First-principles data

Crystal & Symmetry & System & Method & Result \\
\hline
Cs2MgZnAg2Se4 & C222 & - & HSE06 & calculated electronic band gap 2.9 eV \\
ordered Cd$_{0.25}$Hg$_{0.25}$Zn$_{0.5}$Se & P$\bar{4}$2m, tetragonal & +3% shear strain between [110] and [001] & HSE06 & calculated electronic band gap 1.3 eV \\
Cd1 S3 Zn2 & Cc, monoclinic & at 4 GPa & DD-r²SCANH & calculated electronic band gap 3.5 eV \\
H2 Rb1 Sn1 & C2, monoclinic & - & r²SCAN+SOC & electron effective mass m* 0.45 m_0 \\